Q: What does ωB97X-D3(BJ) give for the gas-phase ligand exchange Pt(acac)2 + AlI3 → Pt(acac)I + Al(acac)I2 (acac: acetylacetonate)?
A: The reaction entropy at 298 K and 1 bar is 43.5 J/(mol K) and the zero-point contribution to the reaction enthalpy is -5.6 kJ/mol.

Task: estimate the ωB97X-D3(BJ) result for the gas-phase abstraction Rh(EtCp)(chd) + OH → Rh(cyclo[C(CH2CH2)CHCHCHCH])(chd) + H2O (chd: 1,3-cyclohexadiene).
Answer: reaction entropy at 298 K and 1 bar 12.9 J/(mol K) and zero-point contribution to the reaction enthalpy -6.3 kJ/mol

Task: estimate the ωB97X-D3(BJ) result for the vapor-phase ligand metathesis of Ti(C2H5)2F2 with Zn(C2H5)2 giving Ti(C2H5)3F and Zn(C2H5)F.
Answer: reaction entropy at 298 K and 1 bar 1.6 J/(mol K) and zero-point contribution to the reaction enthalpy -3.3 kJ/mol

Q: What does ωB97X-D3(BJ) give for the gas-phase protolysis Pt(CH3)CpI2 + HI → PtCpI3 + CH4?
A: The reaction entropy at 298 K and 1 bar is -1.1 J/(mol K) and the zero-point contribution to the reaction enthalpy is 6.4 kJ/mol.

Q: What does ωB97X-D3(BJ) give for gas-phase abstraction from Si(OCH3)4 by atomic bromine to form Si(OCH2)(OCH3)3 and HBr?
A: The reaction entropy at 298 K and 1 bar is 39.3 J/(mol K) and the zero-point contribution to the reaction enthalpy is -21.6 kJ/mol.

Task: estimate the ωB97X-D3(BJ) result for the abstraction reaction RhCl(CO)2 + GeH3 → Rh(CO)2 + GeH3Cl in the gas phase.
Answer: reaction entropy at 298 K and 1 bar -7.6 J/(mol K) and zero-point contribution to the reaction enthalpy 4.6 kJ/mol

Q: What does ωB97X-D3(BJ) give for the vapor-phase ligand metathesis of Sc(C2H5)Cl2 with Zn(C2H5)2 giving Sc(C2H5)2Cl and Zn(C2H5)Cl?
A: The reaction entropy at 298 K and 1 bar is -5.9 J/(mol K) and the zero-point contribution to the reaction enthalpy is -3.4 kJ/mol.

Q: What does ωB97X-D3(BJ) give for the homogeneous gas-phase protolytic reaction between Ti(NH2)3I and NH3 producing Ti(NH2)4 and HI?
A: The reaction entropy at 298 K and 1 bar is 4.7 J/(mol K) and the zero-point contribution to the reaction enthalpy is -15.0 kJ/mol.

Task: estimate the ωB97X-D3(BJ) result for the gas-phase ligand exchange Rh(hfac)(CO)2 + SiH2I2 → RhI(CO)2 + SiH2IOC(CF3)(CHC(CF3)(O)) (hfac: hexafluoroacetylacetonate).
Answer: reaction entropy at 298 K and 1 bar 30.1 J/(mol K) and zero-point contribution to the reaction enthalpy -1.0 kJ/mol

Q: What does ωB97X-D3(BJ) give for the homogeneous gas-phase protolytic reaction between VCl4 and CH3OH producing V(CH3O)Cl3 and HCl?
A: The reaction entropy at 298 K and 1 bar is 2.0 J/(mol K) and the zero-point contribution to the reaction enthalpy is -10.3 kJ/mol.

Q: What does ωB97X-D3(BJ) give for gas-phase abstraction from RhH(PF3)4 by atomic hydrogen to form Rh(PF3)4 and H2?
A: The reaction entropy at 298 K and 1 bar is 35.0 J/(mol K) and the zero-point contribution to the reaction enthalpy is 3.7 kJ/mol.

Q: What does ωB97X-D3(BJ) give for the homogeneous gas-phase protolytic reaction between Ti(CH3O)Cl3 and CH3OH producing Ti(CH3O)2Cl2 and HCl?
A: The reaction entropy at 298 K and 1 bar is -9.4 J/(mol K) and the zero-point contribution to the reaction enthalpy is -10.6 kJ/mol.

Task: estimate the ωB97X-D3(BJ) result for the gas-phase reaction CoCp2 + Si(OH)3(Si(OH)3) → Co(Si(OH)3)Cp + Si(OH)3(cyclo[CHCHCHCHCH]) (second reactant: a molecular model of an oxygen vacancy, which is an Si-Si bond; surface modeled: silica) (remark: a ground state's spin is unsure).
Answer: reaction entropy at 298 K and 1 bar 48.4 J/(mol K) and zero-point contribution to the reaction enthalpy -1.3 kJ/mol

Q: What does ωB97X-D3(BJ) give for the oxidative addition of CH3CH2I to Rh(C2H4)2(acac) in the gas phase, giving Rh(C2H4)2(C2H5)(acac)I (acac: acetylacetonate)?
A: The reaction entropy at 298 K and 1 bar is -173.3 J/(mol K) and the zero-point contribution to the reaction enthalpy is 5.0 kJ/mol.

Q: What does ωB97X-D3(BJ) give for the bimolecular oxidative-addition reaction between Rh(CH2CHCH2)(CO)2(g) and PH3(g) producing RhH(CH2CHCH2)(PH2)(CO)2(g) (remark: a species has a lower, rearranged form)?
A: The reaction entropy at 298 K and 1 bar is -151.1 J/(mol K) and the zero-point contribution to the reaction enthalpy is 9.3 kJ/mol.

Task: estimate the ωB97X-D3(BJ) result for gas-phase abstraction from Al(CH3)3 by atomic oxygen to form Al(CH2)(CH3)2 and OH.
Answer: reaction entropy at 298 K and 1 bar 31.1 J/(mol K) and zero-point contribution to the reaction enthalpy -10.3 kJ/mol

Task: estimate the ωB97X-D3(BJ) result for the gas-phase protolysis Cu(iPr-amd) + CH3CH(CH3)OH → Cu(CH3CH(CH3)O) + HiPr-amd (HiPr-amd: N,N'-diisopropylacetamidine, iPr-amd: N,N'-diisopropylacetamidinate).
Answer: reaction entropy at 298 K and 1 bar 6.5 J/(mol K) and zero-point contribution to the reaction enthalpy 1.8 kJ/mol

Task: estimate the ωB97X-D3(BJ) result for the gas-phase insertion pathway from PtCl2(CO)2 + GeH2 to Pt(GeH2Cl)Cl(CO)2.
Answer: reaction entropy at 298 K and 1 bar -153.6 J/(mol K) and zero-point contribution to the reaction enthalpy 13.3 kJ/mol

Q: What does ωB97X-D3(BJ) give for the gas-phase protolysis MoHCp(CO)3 + CH3OH → MoH(CH3O)(CO)3 + CpH?
A: The reaction entropy at 298 K and 1 bar is 32.5 J/(mol K) and the zero-point contribution to the reaction enthalpy is -5.1 kJ/mol.

Q: What does ωB97X-D3(BJ) give for the homogeneous gas-phase protolytic reaction between B(CH3)(OH)2 and H2O producing B(OH)3 and CH4?
A: The reaction entropy at 298 K and 1 bar is -30.0 J/(mol K) and the zero-point contribution to the reaction enthalpy is 4.2 kJ/mol.

Q: What does PBE0-D3(BJ) give for the gas-phase reaction Cr(PF3)5 → Cr(PF3)4 + PF3 (remark: this method missed its lab check)?
A: The reaction entropy at 298 K and 1 bar is 184 J/(mol K).

Task: estimate the ωB97X-D3(BJ) result for the gas-phase reaction HfCp2Cl2 + HOSiH2OSiH2OH → Hf(OSiH2OSiH2OH)CpCl2 + CpH (second reactant: a molecular model of a pair of neighbouring silanols; surface modeled: silica) (remark: the new group bends back onto the metal, which a surface may not allow).
Answer: reaction entropy at 298 K and 1 bar -16.1 J/(mol K) and zero-point contribution to the reaction enthalpy -3.1 kJ/mol

Q: What does ωB97X-D3(BJ) give for the vapor-phase ligand metathesis of PtF6 with AlI3 giving PtF5I and AlFI2?
A: The reaction entropy at 298 K and 1 bar is 34.4 J/(mol K) and the zero-point contribution to the reaction enthalpy is -2.4 kJ/mol.

Task: estimate the ωB97X-D3(BJ) result for the gas-phase reaction Ru(cyclo[CHCHCHCHN])(EtCp) + SiF(OSiH3)3 → Ru(cyclo[CHCHCHCHN])F + Si(OSiH3)3(cyclo[C(CH2CH3)CHCHCHCH]) (second reactant: a molecular model of a fluoride; surface modeled: silica).
Answer: reaction entropy at 298 K and 1 bar 16.2 J/(mol K) and zero-point contribution to the reaction enthalpy -5.9 kJ/mol